Formula & System & Functional & Result \\
\hline
the product complex of the gas-phase protolysis WH3Br2 + H2 → WH4Br + HBr & doublet & ωB97X-D3(BJ) & tungsten–bromine distance for the bond that the reaction cleaves 2.72 Å; Mayer bond order of the reaction's scissile W–Br bond 0.44; length of the hydrogen–hydrogen bond that breaks during the reaction 3.76 Å; Mayer bond order of the hydrogen–hydrogen bond that breaks during the reaction 0.00; distance between the W and H atoms that become bonded in the reaction 1.71 Å; Mayer bond index of the W-H bond that the reaction creates 0.94 \\
the gas-phase protolysis WBr5 + PH3 → W(PH2)Br4 + HBr & - & ωB97X-D3(BJ) & length of the first reactant's tungsten–bromine bond undergoing reaction 2.39 Å; Mayer bond order of the reacting W-Br bond in the first reactant 1.20; q(W) (Hirshfeld, reactant 1) 0.39 e; d(H–P) of the reacting bond in the second reactant 1.42 Å; Mayer bond order (MBO) of the reactive H–P bond in the second reactant 0.98 \\